## wilkmanite (Ni3Se4) (C2/m), +1.5% biaxial strain in the (010) plane
LAK results
density of states within about 0.2 eV of the Fermi energy: 0.575 states/eV per atom

## Ni<sub>6</sub>GeSi<sub>2</sub> (P-62m)
DFT-PBEsol results
density of states within about 0.2 eV of the Fermi energy: 0.365 states/eV per atom

## LaB2 (I4/mmm), on the lattice of LaC2
DFT-PBE results
density of states within about 0.2 eV of the Fermi energy: 0.445 states/eV per atom
mean Fermi velocity ⟨v<sub>F</sub>⟩: 6.585 10⁵ m/s

## SnCdSeTe (Pmn21), on the lattice of SnGeSeTe
DFT (LDA) results
density of states within about 0.2 eV of the Fermi energy: 0.277 states/eV per atom

## SrPbTi2S6 (P4/mmm)
rSCAN results
density of states within about 0.2 eV of the Fermi energy: 0.221 states/eV per atom

## ordered Ge<sub>0.5</sub>Si<sub>2</sub>Sn<sub>0.5</sub>C<sub>2</sub> (Imm2), (001) in-plane biaxial strain of +2%
GFN1-xTB (tight binding) results
density of states within about 0.2 eV of the Fermi energy: 0.188 states/eV per atom
strain energy: 8.197 meV atom⁻¹
mean in-plane normal stress in the tension-positive convention: 4.902 GPa

## HfPtSe<sub>2</sub>Te<sub>2</sub> (P3m1)
rVV10 results
density of states within about 0.2 eV of the Fermi energy: 0.178 states/eV per atom

## In-Pt-Bi compound In<sub>2</sub>PtBi<sub>2</sub> (C2/c), (001) in-plane biaxial strain of +3.6%
DFT-PBEsol results
remark: doubtful
density of states within about 0.2 eV of the Fermi energy: 0.542 states/eV per atom

## indium lead silicide InPbSi (P6<sub>3</sub>/mmc)
MS2 results
density of states within about 0.2 eV of the Fermi energy: 0.437 states/eV per atom

## Li-Pd-Cu-Al compound LiPd<sub>4</sub>CuAl<sub>2</sub> (R-3m)
DFT-PBEsol results
density of states within about 0.2 eV of the Fermi energy: 0.412 states/eV per atom

## NbS2, sheet, -3% uniaxial strain in its plane, at right angles to a shortest lattice vector
DFT (LDA) results
density of states within about 0.2 eV of the Fermi energy: 0.831 states/eV per atom

## cesium mercury arsenide CsHg<sub>4</sub>As<sub>3</sub> (P4/mmm)
DFT-PBE results
density of states within about 0.2 eV of the Fermi energy: 0.365 states/eV per atom

## Fe-Co-Pt compound Fe<sub>2</sub>Co<sub>3</sub>Pt<sub>3</sub> (P-4m2), (001) in-plane biaxial strain of -0.8%
AM05 results
density of states within about 0.2 eV of the Fermi energy: 0.893 states/eV per atom
spin polarization P close to the Fermi level: -42.00 %
largest local magnetic moment (spin contribution): 2.908 μ_B
strain energy: 1.539 meV atom⁻¹
mean in-plane normal stress in the tension-positive convention: -2.502 GPa

## rubidium titanium fluoride Rb<sub>3</sub>TiF<sub>6</sub> (I4/mmm)
DFT-PBEsol results
density of states within about 0.2 eV of the Fermi energy: 0.624 states/eV per atom
spin polarization P close to the Fermi level: 97.49 %
largest local magnetic moment (spin contribution): 0.877 μ_B

## ordered Si<sub>0.5</sub>Sn<sub>0.5</sub> (Pmma), (001) in-plane biaxial strain of +0.75%
DFT-r2SCAN results
remark: doubtful
density of states within about 0.2 eV of the Fermi energy: 0.034 states/eV per atom

## VCrB<sub>7</sub>C (Pm)
DFT-r2SCAN results
density of states within about 0.2 eV of the Fermi energy: 0.106 states/eV per atom

## CrCTe (Pmn2<sub>1</sub>), (010) in-plane biaxial strain of -2%
DFT-PBE results
density of states within about 0.2 eV of the Fermi energy: 0.412 states/eV per atom
spin polarization P close to the Fermi level: 55.66 %
largest local magnetic moment (spin contribution): 2.340 μ_B
strain energy: 9.767 meV atom⁻¹
mean in-plane normal stress in the tension-positive convention: -4.917 GPa

## ordered Si<sub>2.5</sub>Ge<sub>0.5</sub>C<sub>2</sub> (P3m1), at p = 16 GPa
DFT-PBEsol results
remark: doubtful: the cell's symmetry or starting geometry may have kept it from a lower structure
density of states within about 0.2 eV of the Fermi energy: 0.157 states/eV per atom

## Au-Pd-Ag compound Au<sub>2</sub>PdAg (F-43m)
DFT-PBE results
density of states within about 0.2 eV of the Fermi energy: 0.303 states/eV per atom
mean Fermi velocity ⟨v<sub>F</sub>⟩: 9.003 10⁵ m/s

## Mo2 Re1 S6 (Cm)
DFT (LDA) results
density of states within about 0.2 eV of the Fermi energy: 0.473 states/eV per atom

## gold aluminum oxide AuAlO<sub>2</sub> (P3m1)
MS2 results
remark: doubtful
density of states within about 0.2 eV of the Fermi energy: 0.490 states/eV per atom

## Fe-Co-Pd-Ru compound FeCoPdRu (Pmmm)
DFT-PBEsol results
density of states within about 0.2 eV of the Fermi energy: 1.278 states/eV per atom
mean Fermi velocity ⟨v<sub>F</sub>⟩: 2.923 10⁵ m/s
spin polarization P close to the Fermi level: 11.87 %
largest local magnetic moment (spin contribution): 2.441 μ_B

## B2 RuAl (Pm-3m), (001) plane strained biaxially by +2.4%, remaining dimensions unchanged
DFT-PBE results
density of states within about 0.2 eV of the Fermi energy: 0.849 states/eV per atom
mean Fermi velocity ⟨v<sub>F</sub>⟩: 5.234 10⁵ m/s
strain energy: 21.20 meV atom⁻¹
mean in-plane normal stress in the tension-positive convention: 9.765 GPa

## BaNi<sub>2</sub>AsBi (I4mm)
DFT-PBEsol results
density of states within about 0.2 eV of the Fermi energy: 0.719 states/eV per atom